HfF4(100) with a single extra HfF4 formula unit, reaction Hf(hfac)* + 3 F* → HfF3(hfac)(g) at the added Hf atom (originally bonded to 6 F), simulation cell with a 1.52 nm² cross-section parallel to the surface | rev-vdW-DF2//r²SCAN+rVV10 (remark: not checked against measurements) | E_des(etch product): 1.93 eV
diamond (111) (H-terminated apart from the reacting site), reaction C2H2(g) → C2H2* (addition to dangling bonds; one C atom bonds to each site) at two neighbouring top atoms (bare C and bare C), cell cross-section 0.88 nm² parallel to the surface | RPBE//r²SCAN+rVV10 (remark: r2SCAN+rVV10 missed its lab check on barriers; a spin crossing wasn't calculated; a structure isn't fully relaxed; its electronic state is in doubt) | E_TS − E(separated reactants): 0.32 eV
wurtzite Ga0.75Sc0.25N with Al on 25% of the cation sites, stress-free, one quasi-random Ga24Sc12Al12N48 cell, uniform polarization reversal through the layered hexagonal structure | DFT-LDA (remark: the same calculation in r2SCAN+rVV10 missed its lab check; real films switch at far lower fields) | E_c,int from the path's maximum slope, forward direction: 21.5 MV/cm | intrinsic coercive field for backward switching, from the steepest slope of the energy path: 21.4 MV/cm
AlH2(CH3) adsorbed on Al-terminated θ-CuAl2(001) | RPBE//rev-vdW-DF2 (remark: the same calculation in rev-vdW-DF2 missed its lab check on binding energies) | adsorption Gibbs free energy ΔG_ads(T, p) at T = 200 °C and p = 10 Pa, harmonic approximation: -0.19 eV | adsorption Gibbs free energy ΔG_ads(T, p) at T = 300 °C and p = 10 Pa, harmonic approximation: 0.08 eV | adsorption Gibbs free energy ΔG_ads(T, p) at T = 400 °C and p = 10 Pa, harmonic approximation: 0.33 eV
wurtzite Al0.67Sc0.33N in which Ca replaces 6.25% of the cations and 2.08% of the N sites are left vacant for charge compensation, fully relaxed, single Al29Sc16Ca3N47 SQS | r²SCAN+rVV10 (remark: this method missed its lab check) | ε_∞,⊥: 5.10 | ε∞ (E ∥ c): 5.31
Si(111) covered by 1 ML H (one per top Si atom), etch step (*Si)GeH(OH)2 + HF(g) → *SiH + GeHF(OH)2(g) (HF breaking the last Ge-Si back bond), simulation cell with a 1.15 nm² cross-section parallel to the surface | transition-state theory on rev-vdW-DF2//r²SCAN+rVV10 (remark: r2SCAN+rVV10 missed its lab check on barriers) | log10 of the pseudo-first-order rate constant in s⁻¹ per free site, from the gas at 1 Torr and 25 °C: -18.7 | log10 of the pseudo-first-order rate constant in s⁻¹ per free site, from the gas at 1 Torr and 250 °C: -9.7 | log10 of the pseudo-first-order rate constant in s⁻¹ per free site, from the gas at 1 Torr and 600 °C: -4.7 | common logarithm of the elementary-step rate constant in s⁻¹ at 25 °C, referenced to the adsorbed state: -16.0 | common logarithm of the elementary-step rate constant in s⁻¹ at 250 °C, referenced to the adsorbed state: -3.7 | common logarithm of the elementary-step rate constant in s⁻¹ at 600 °C, referenced to the adsorbed state: 2.9
alpha-quartz SiO2 (P3_221, trigonal), V_O defect, charge -1, spin 1/2, about C1 symmetry, nucleus: O with 2 Si at 1.61 Å, 3.88 Å from the atom with the most spin | r²SCAN on HSE06 geometries (remark: a lower, rearranged state exists) | ¹⁷O quadrupole coupling constant: -5.31 MHz | spin density integrated over the atom's Voronoi cell: 0.014 electrons
the aqueous conversion of [Sr(H2PO4)(H2O)7]⁺ (square antiprismatic, singlet, ligand bound by 1 phosphoryl O, protonated at phosphoryl O ×2) to [Sr(H2PO4)(H2O)8]⁺ (tricapped trigonal prismatic, singlet, ligand bound by 1 phosphoryl OH, protonated at coordinated phosphoryl O and phosphoryl O), balanced by liquid water; ligand, in any protonation state: phosphate | ωB97M-V/SMD//B3LYP-D4 with no outer waters (remark: not checked against measurements) | ΔG°(25 °C): 22.2 kJ/mol
amorphous In-Ga-Zn oxide (In:Ga:Zn = 2:1:2), Zn atom (bonded to 5 O; 3.61 Å from the defect) at an O vacancy (charge 0; the missing O was bonded to 1 In, 1 Ga and 2 Zn; nearest metals Zn at 1.5 Å, Ga at 1.7 Å, In at 1.9 Å, Zn at 2.6 Å and Zn at 3.6 Å) | LAK on r²SCAN geometries (remark: such values missed their lab check; a learned potential made the glass) | C_Q(⁶⁷Zn): 15.4 MHz
PdBi (P63/mmc), r2SCAN structure | r2SCAN meta-GGA | average Fermi velocity: 10.6 ×10⁵ m/s
acetone adsorbed on bare α-MoO3(010), associative (non-dissociative) adsorption at 0.77 nm⁻² | rev-vdW-DF2//r²SCAN+rVV10 | adsorption energy, negative when adsorption is favourable: -0.41 eV
isolated neutral In–Tl atom pair, interaction energy as a fraction of the bare internuclear repulsion, lowest state identified | scalar-relativistic r²SCAN (remark: not checked against measurements) | screening function φ(0.4 Å): 0.0606 | screening function φ(0.45 Å): 0.0477 | screening function φ(0.5 Å): 0.0383 | screening function φ(0.6 Å): 0.0259 | screening function φ(0.7 Å): 0.0175 | screening function φ(0.8 Å): 0.0119
gaseous Zr(MeCp)I3 | PBE0-D3(BJ) | shortest Zr-C distance, centre to ligand: 2.468 Å | maximum centre–ligand Zr–C bond distance: 2.492 Å | r(Zr-I) between the central atom and the ligand: 2.724 Å | IAO atomic charge at the Zr center: 0.97 e | net Bader charge on the Zr center: 2.01 e
MoO2Cl2 on bare beta-Ga2O3(010), associative (non-dissociative) adsorption at 0.73 nm⁻² | r²SCAN+rVV10 (remark: the surface is metastable, as it has a lower form; at best metastable, as a reacted form is lower in r2SCAN+rVV10) | deformation energy of the surface: 2.95 eV | ΔE_def of the adsorbate: 3.88 eV | interaction energy of adsorbate and substrate frozen in their adsorbed geometries: -10.16 eV | nonlocal vdW term of the adsorption energy: -0.52 eV | change in zero-point energy upon adsorption: 0.05 eV | highest adsorbate harmonic frequency: 1025 cm⁻¹
beta-Si3N4 (P6_3/m, hexagonal), nearest-neighbor C_Si–C_Si pair, charge -4, C1 but nearly Cs symmetry, atom: the defect's C nearest to C, with 1 C and 2 N as neighbours | r2SCAN meta-GGA (remark: the structure may be metastable in r2SCAN; further local modes may be missing) | highest single-atom vibrational wavenumber with all other atoms frozen: 1359 cm⁻¹ | Einstein-oscillator wavenumber ν̃_E for one atom vibrating along its second-stiffest axis in an otherwise rigid lattice: 960 cm⁻¹ | lowest principal Einstein frequency of the atom with the rest of the lattice held fixed: 492 cm⁻¹
gaseous Ir(SiCl2F)F5 | ωB97M-V//ωB97X-D3(BJ) (remark: a species has a lower, rearranged form) | lowest-energy spin multiplicity: 4